Calculated properties

Calculations on Ge₃Ti₅C₅Sn₃ (P3m1, No. 156) with DFT-LDA (remark: doubtful: it includes the strain energy of another functional's geometry) yield a heat of formation of 0.34 eV atom⁻¹. Calculations on Sn3S2Te (I4/mmm) with GGA-PBE yield a computed band gap of 0.00 eV. Calculations on Ga₄P₂AsSb (I-4, No. 82) ((110) in-plane biaxial strain of -0.8%) with GGA-PBEsol yield a lattice parameter a of 5.654 Å, a cell parameter along the c axis of 11.18 Å, a density ρ of 4.995 g/cc, an average nearest-neighbor distance ⟨dNN⟩ of 2.394 Å, a shortest As–neighbor distance in the first coordination shell of 2.457 Å and a distance from arsenic to the furthest atom in its first coordination sphere of 2.468 Å. Calculations on GaBC (P-6m2, No. 187) with r²SCAN (remark: doubtful) yield a cell parameter along the c axis of 5.046 Å and a mean Ga-site bond distance (CN = 18) of 2.893 Å. With GGA-PBE, we obtain for Ca₃TiCAs₂ (P-6m2, No. 187) (remark: not the ground state) a density of states within about 0.2 eV of the Fermi energy of 0.565 states/eV per atom, a spin polarisation in the vicinity of the Fermi level of 11.20 % and a maximum local spin moment of 0.571 μB. Calculations on LiCuB₂C₂ (Imm2, No. 44) (under uniaxial strain of +1.6% in the [001] direction) with GGA-PBEsol yield an average Poisson strain of -0.384 %. With r²SCAN, we obtain for Cd4FeGaO7 (P63/mmc) a maximum local spin moment of 4.150 μB. Calculations on K₄ZnP₂ (potassium zinc phosphide) (R-3m, No. 166) ((0001) in-plane biaxial strain of -0.5%) with CHGNet 0.3.0 (machine-learned potential) yield a ΔE vs. the undeformed cell of 0.142 meV/atom and a mean in-plane stress (negative in compression) of -0.145 GPa.